{"compound": "W_Mo–H_ad defect pair in a free-standing trigonal-prismatic (2H) MoS2 monolayer", "method": "r2SCAN+rVV10", "remark": "a lower bound, as the guest's own compounds aren't counted; not checked against measurements", "formation energy when neutral (Mo-rich, with W from bcc W and H from H2 gas) [eV]": 1.79, "formation energy when neutral (S-rich, with W from bcc W and H from H2 gas) [eV]": -0.99}